Computed values

| compound | system | functional | remark | q(E_F = E_VBM), a-InGa3Zn2O8 [e] | thermodynamically stable charge state for E_F at the a-InGa3Zn2O8 CBM [e] |
|---|---|---|---|---|---|
| oxygen vacancy with incorporated sulfur near the interface between amorphous Al2O3 and the amorphous InGa3Zn2O8 beneath it | 0.3 Å from interface 1 on the amorphous InGa3Zn2O8 side | HISS | one site in one model; shallow levels aren't counted; includes a wider rearrangement of the stack | 4 | 0.00 |
| interstitial H near the interface of amorphous HfO2 on amorphous InGa3Zn2O8 | 0.6 Å into the amorphous InGa3Zn2O8 from interface 2, bonded to 1 O at charge +1, bonded to 1 Ga + 1 Hf at charge -1 | TASK | one site in one model; shallow levels aren't counted | 1 | -1 |